When the reaction CH3N(C)CH2CH2N(C)CH2* → CH3N(C)CH2CH2NC* + CH2* on Al/Co-terminated CoAl(110) is calculated with rev-vdW-DF2, the stretched N-C bond length in the TS geometry (bond breaking) is 2.00 Å, the magnitude of the TS imaginary frequency with the slab atoms held fixed is 514 cm-1, the net Bader charge on the adsorbate in the activated complex is -1.66 e and the zero-point energy correction to the forward activation energy is -0.11 eV.
We ran PBE0-D3(BJ)/SMD//B3LYP-D4 on the transformation of CH3C(O)OOH plus SiHF2(SiH3) into CH3COOH plus SiHF2(OSiH3) under aqueous conditions (undissociated species, c = 1 mol/L, pure H2O as implicit solvent only) (remark: checked against only a few measurements) and found that its change in Gibbs energy on reaction at 25 °C is -527.7 kJ/mol.
When substitutional Hf on the Se site in freestanding 2H-WSe2 monolayer is calculated with dielectric-dependent range-separated hybrid r2SCAN (remark: such values missed their lab check), the (+/0) CTL above the VBM is 0.44 eV, the (+/0) CTL below the CBM is 2.13 eV and the charge-state transition energy E(+1/0) on the absolute vacuum scale is -5.32 eV.
When TaN (P-6m2, No. 187) (WC structure, sheared on the (0001) plane in the [1-100] direction, all other stresses zero) is calculated with r²SCAN (remark: not checked against measurements), the γ_eng at τ_peak is 15.9 %.
We ran optB88-vdW//rev-vdW-DF2 on BN* → B* + N* on Al/Sc-terminated Al3Sc(111) (remark: the same calculation in rev-vdW-DF2 missed its lab check; the surface itself rearranges) and found that its activation energy from the adsorbed reactant is 1.23 eV.
When gaseous VO(OiPr) (name: isopropoxooxovanadium) is calculated with ωB97X-D3(BJ), the zero-point energy correction is 2.756 eV.
We ran PBEsol (partly with r2SCAN force constants) + T-matrix and Boltzmann transport on interstitial Si in zinc-blende GaAs (F-43m) (charge +2, no free-carrier scattering, 1e20 defects/cm³) (remark: the same calculation in r2SCAN missed its lab check on dopants that give free carriers; the defect's scattering is probably a little low; from a small supercell, whose images affect the defect strongly) and found that its suppression of the phonon thermal conductivity at 300 K is 33 % and its defect-induced thermal resistivity at 300 K is 14 m K/kW.
When HfCl4 adsorbed on a full inhibitor layer of benzaldehyde (bound by benzaldehyde → C7H5O* + ½ H2; 2.5 per nm²), less one molecule per cell, on bare Ru(0001) (1.57 nm² cell) is calculated with optB88-vdW//r2SCAN+rVV10 (remark: not checked against measurements), the molecular adsorption energy (negative if bound) is -1.45 eV.
We ran harmonic transition-state theory on r2SCAN+rVV10//rev-vdW-DF2 on the reaction Al(Cp)* → Al* + (Cp)* on Al-terminated θ-CuAl2(001) precovered with 10.9 Al per nm² (supercell area of 1.46 nm²) (remark: the same calculation in rev-vdW-DF2 missed its lab check on clean surfaces' barriers; an adsorbed state may be short-lived) and found that its lg(k_rev/s⁻¹) at 300 °C, site-normalised, unit coverages is 5.3.
We ran DD-r2SCAN on a substitutional gallium dopant in C (Fd-3m, No. 227) (ground-state structure at each charge state q) and found that its relaxation volume in charge state 0 is 10.7 Å3, its rate of change of formation energy with (001) in-plane biaxial tensile strain at charge 0 is -561 meV/%, its lowest slope of formation energy vs. tensile strain among defect orientations, uniaxial stress along [110], charge 0 is -311 meV/% and its rate of change of the formation energy with uniaxial-stress tensile strain along [110], q = 0, highest value over orientations is -245 meV/%.
We ran LAK + Boltzmann transport on C54 TiSi2(001) under a thin melt-quenched Ta layer (layer of 26 atoms per nm², mean of 2 samples, 157 Å² surface cell, with a the shortest axis and c the longest) (remark: the same calculation in r2SCAN missed its lab check on pure metals; a learned potential made the layer; the bare face reconstructs in this cell; so thin a layer can crystallize, which makes the result depend on the cell) and found that its fraction of drift momentum lost in surface scattering, 1 - p (0 if specular) is 0.826, its Δρ·d per surface, thick-film limit, averaged over current directions is 13.52 μΩ cm nm, its thickness-normalised excess resistivity Δρ·d for one surface of a thick film, current in the [100] direction is 15.03 μΩ cm nm and its thickness-normalised excess resistivity Δρ·d for one surface of a thick film, current in the [010] direction is 11.98 μΩ cm nm.
We ran transition-state theory on rev-vdW-DF2//r2SCAN+rVV10 on the reaction SiHCl3(g) → SiHCl2* + Cl* (dissociative adsorption; SiHCl2 goes to the Ge atom and Cl to the Si atom) at the two atoms of one dimer (bare Si and bare Ge) on otherwise H-covered Si0.75Ge0.25(001)-2×1, strained to the lattice of Si (−1.0%) (2.36 nm² cell) (remark: r2SCAN+rVV10 missed its lab check on barriers; one random arrangement of the alloy) and found that its log10(rate/s⁻¹) per free site from the gas at 1 Torr, 400 °C is 1.0, its log10(rate/s⁻¹) per free site from the gas at 1 Torr, 600 °C is 1.1, its log10(rate/s⁻¹) per free site from the gas at 1 Torr, 800 °C is 1.2, its log10(rate/s⁻¹) per free site from the gas at 1 Torr, 1000 °C is 1.3, its lg(k/s⁻¹), adsorbed state → TS, at 400 °C is 9.5 and its lg(k/s⁻¹), adsorbed state → TS, at 600 °C is 10.0.
We ran LAK on r2SCAN geometries on a Zn atom (bonded to 4 O; 3.19 Å from the defect) at interstitial H (charge -1; as a hydroxyl; nearest metals Zn at 2.5 Å, In at 2.6 Å, In at 2.6 Å, Ga at 2.7 Å and Zn at 2.9 Å) in amorphous oxide with a metal composition of In:Ga:Zn = 5:1:6 (remark: such values missed their lab check; a learned potential made the glass; it may ionize in a larger cell; metals trap two of the electrons, and in HSE06 such forms are almost never as stable as charge +1) and found that its ⁶⁷Zn quadrupolar coupling constant C_Q is 18.6 MHz.
When an In atom (with a share of the trapped electrons; neighbours O at 2.06, 2.06 and 2.09 Å; nearest metal In at 3.23 Å; 2.96 Å from the defect) at interstitial H (charge -1; as a hydroxyl; nearest metals In at 2.6 Å, In at 2.6 Å, In at 2.8 Å, In at 2.9 Å and In at 3.0 Å) in a-In2O3 is calculated with HSE06 on r2SCAN geometries (remark: such values missed their lab check, which had only other elements; a learned potential made the glass; it may ionize in a larger cell; metals trap two of the electrons, and in HSE06 such forms are almost never as stable as charge +1; includes a lasting rearrangement of the glass), the quadrupole coupling constant C_Q of ¹¹⁵In is 250 MHz and the η (EFG) is 0.62.
We ran PBEsol ΔSCF on HSE06 geometries on a Ga atom (bonded to 4 O at 1.84 to 1.91 Å; 3.1 Å into the amorphous In3GaZn2O8 from the interface) in a stack of amorphous In3GaZn2O8 capped with amorphous Al2O3 (remark: atoms' shifts narrowly missed their lab check; one small model of the interface) and found that its Ga 2p binding energy shift relative to the average inside the amorphous In3GaZn2O8 is -0.43 eV, its Ga 2p BE shift due to initial-state effects, relative to the average BE inside the a-In3GaZn2O8 layer is -0.46 eV and its final-state (relaxation) component of the Ga 2p chemical shift referenced to the mean peak position inside the amorphous In3GaZn2O8 is 0.03 eV.
We ran HISS on V_O with 2 added H near the a-SiO2/a-InGaZnO4 interface (at a depth of 1.6 Å in amorphous SiO2 from interface 1) (remark: one site in one model; the passivant doesn't stay bonded at the defect; includes a wider rearrangement of the stack; its depth differs with its charge; not checked against measurements) and found that its binding energy of 2 H relative to free atoms (positive = bound), with the Fermi level at the valence band maximum of amorphous InGaZnO4 is 11.27 eV and its Eb relative to 2 free H atoms (positive if bound), EF at midgap of a-InGaZnO4 is 7.72 eV.
When B on C's site next to B on Si's site in 4H-SiC (P63mc) (4H polytype, charge -1, spin 1/2, on the hexagonal site of Si and the quasi-cubic site of C, about Cs symmetry, nucleus: Si with 4 C at 1.89 to 1.92 Å, 3.05 Å from the atom with the most spin) is calculated with PBEsol on HSE06 geometries (remark: the isotropic part lacks core polarization), the isotropic HFCC of ²⁹Si is -10.7 MHz and the anisotropic part b of the silicon-29 hyperfine interaction (where A∥ = a + 2b) is -2.63 MHz.
We ran optB88-vdW//rev-vdW-DF2 on Al(C2H5)2(acac) on Al/Rh-terminated RhAl(110) (acac: acetylacetonate) (remark: the same calculation in rev-vdW-DF2 missed its lab check on binding energies) and found that its ΔG_ads (harmonic approximation, 200 °C, 10 Pa) is -0.05 eV, its ΔG_ads (harmonic approximation, 300 °C, 10 Pa) is 0.30 eV and its ΔG_ads (harmonic approximation, 400 °C, 10 Pa) is 0.65 eV.
We ran transition-state theory with Eckart tunneling on r2SCAN-D4//ωB97X-D3(BJ) on RhCl(CO) + CH3OH → RhH(CH3O)Cl(CO) (gas phase, oxidative addition) (remark: the same calculation in ωB97M-V missed its lab check on rates; needs a change of spin, so may be far slower; may be far slower at low pressure) and found that its log10 of the high-pressure-limit rate constant (cm³ molecule⁻¹ s⁻¹) for the singlet pathway at 100 °C is -12.8, its log10 of the high-pressure-limit rate constant (cm³ molecule⁻¹ s⁻¹) for the singlet pathway at 200 °C is -13.0, its log10 of the high-pressure-limit rate constant (cm³ molecule⁻¹ s⁻¹) for the singlet pathway at 300 °C is -13.1 and its log10 of the high-pressure-limit rate constant (cm³ molecule⁻¹ s⁻¹) for the singlet pathway at 400 °C is -13.2.
We ran HSE06-D3(BJ)//r2SCAN+rVV10 on the reaction Si-H* + SiH4 → Si-SiH3* + H2 (ligand exchange on a hydrogen-ended surface) on H:Si(100)-2×1 with both atoms of every dimer singly terminated (cell area 1.18 nm²) (remark: not checked against measurements) and found that its intrinsic activation energy (adsorbed state to transition state) is 2.50 eV, its transition-state energy relative to the separated reactants is 2.20 eV, its reverse barrier from the adsorbed products is 2.52 eV and its overall kinetic barrier (largest E_later − E_earlier over all pairs of states, counting desorption) is 2.50 eV.
When Ni2ZrAl (Fm-3m) is calculated with RPBE (remark: the lattice has imaginary phonons at 295 K in one or more functionals), the unit-cell edge length a is 6.1758 Å. Experiment gives it a = 6.123 Å (Cu2MnAl type).
We ran ωB97X-D3(BJ) on gaseous BMe2(OMe)⁺ (doublet, cation of: methoxydimethylborane) and found that its Hirshfeld atomic charge of B is 0.34 e, its lowest Hirshfeld charge on a single methyl ligand is 0.19 e, its Hirshfeld charge per methyl ligand (most positive value) is 0.28 e, its Hirshfeld charge on the methoxy ligand is 0.19 e, its Hirshfeld Nα − Nβ for the B atom is 0.15 and its minimum Hirshfeld spin population on a single methyl ligand is 0.23.
We ran PBE0-D3(BJ)/SMD//B3LYP-D4 with no outer waters on the formation of [TaF(OH)5]⁻ and H2O from [TaO(OH)4(H2O)]⁻ and HF in aqueous media (remark: not checked against measurements, and ωB97M-V/SMD's mean absolute error on binding constants is 8.1 log units) and found that its decimal logarithm of the equilibrium constant K at 25 °C is 11.4.
We ran DD-RSH-CAM on arsenic substituting for oxygen in rutile GeO2 (remark: this method missed its lab check on levels) and found that its emission bandwidth at 300 K for hole capture by a center of charge -1 is 0.66 eV.
When a Zn atom (bonded to 4 O; 3.59 Å from the defect) at interstitial H (charge -1; as H on metal; nearest metals In at 1.7 Å, In at 3.0 Å, Ga at 3.2 Å, In at 3.3 Å and Zn at 3.6 Å) in a-InGaZnO4 (low density, 4.75 g/cc) is calculated with r²SCAN (remark: such values missed their lab check; a learned potential made the glass; usually not the lowest form at this charge), the ⁶⁷Zn quadrupolar coupling constant C_Q is -16.8 MHz and the η (EFG) is 0.12.
We ran PBEsol ΔSCF on r2SCAN+rVV10 geometries on a surface Ti atom (bonded to 5 N, and to C of the adsorbate; 0.1 Å below the adsorbate-free surface's top heavy atom) beside intact adsorbed GaEt3 on bare (100) face of TiN (surface concentration Γ = 0.86 nm⁻²) (remark: its lab check passed, but had no case like this; its calibration, in a metal, may not carry over) and found that its titanium 2p3/2 electron binding energy below the Fermi level after calibration against a single experimental peak is 454.81 eV.
When ScCu4Sn (F-43m) is calculated with r²SCAN (remark: the lattice has imaginary phonons at 295 K in one or more functionals), the unit-cell edge length a is 7.041 Å.
We ran RPBE on Ni cluster with 5 atoms on Co(0001) (lowest-lying isomer found, unreacted with the support) (remark: the same calculation in r2SCAN+rVV10 missed its lab check) and found that its per-atom dissociation energy of the supported cluster into isolated adatoms is 0.40 eV, its adatom detachment energy (one atom, final state an isolated adatom) is 0.69 eV, its energy per atom above the bulk-metal reference is 0.46 eV, its cohesive energy per atom of the adsorbed cluster, including its bonding to the surface, vs. free atoms (positive = bound) is 3.68 eV and its reaction energy for dissociation into adsorbed fragments of 3 and 2 atoms is 0.91 eV.
When Sc-doped polar orthorhombic HfO2 (Pca2₁) with Sc on 6.25% of cation sites and charge-compensating vacancies on 1.56% of O sites ((001) epitaxial film, -3% biaxial strain, alloy modeled by one Hf30Sc2O63 SQS) is calculated with GGA-PBEsol (remark: not checked against measurements), the cell parameter a is 5.064 Å, the lattice constant b is 4.867 Å and the unit-cell dimension along the c axis is 5.160 Å.
When ZrO2 (polar orthorhombic, Pca2_1) with Sc on 6.25% of cation sites and O-site vacancies of which 1.56% of O sites are compensating and 1.56% uncompensated (at zero stress, one Zr30Sc2O62 SQS realization, spatially uniform switching, roles of polar and spacer layers exchanged) is calculated with r2SCAN+rVV10 (remark: this method missed its lab check; real films switch at far lower fields), the intrinsic coercive field from the maximum slope of the switching path, forward is 8.2 MV/cm and the intrinsic coercive field for backward switching, from the steepest slope of the energy path is 6.8 MV/cm.
When an isolated pair of neutral Cr and Sr atoms (lowest electronic state found, relative to the separate atoms) is calculated with scalar-relativistic PBE0 (remark: not checked against measurements), the energy relative to the separated atoms at R = 0.6 Å is 870.5 eV, the energy relative to the separated atoms at R = 0.7 Å is 518.4 eV, the energy relative to the separated atoms at R = 0.8 Å is 310.1 eV, the energy relative to the separated atoms at R = 0.9 Å is 188.3 eV, the energy relative to the separated atoms at R = 1 Å is 119.6 eV and the energy relative to the separated atoms at R = 1.1 Å is 76.37 eV.
When palladium substituting for zinc in ZnO (total spin moment of 3 μB in the +1 charge state and 2 μB in the 0 charge state) is calculated with HSE (remark: such energies were too low in their lab check), the photon energy of vertical emission on electron capture at charge +1, if radiative is 0.57 eV, the vertical optical ionization energy, electron to the conduction band, initial charge state 0 is 2.15 eV, the classical (Franck-Condon) emission energy for radiative hole capture at charge 0 is 0.40 eV and the vertical valence-band-to-defect transition energy, initial charge +1 is 1.98 eV.